Simulation summary

| compound | case | functional | remark | ΔEf at +2% biaxial strain in the (001) plane, lowest-energy defect orientation, q = -1, EF = E_VBM [meV] |
|---|---|---|---|---|
| rock-salt MgO | sodium dopant on a magnesium site complexed with a boron dopant on a magnesium site, in its lowest form at each charge | hybrid DFT (HSE06) | the supercell may bias an open shell's anisotropy; a charge isn't stable at this strain; not checked against measurements | -262 |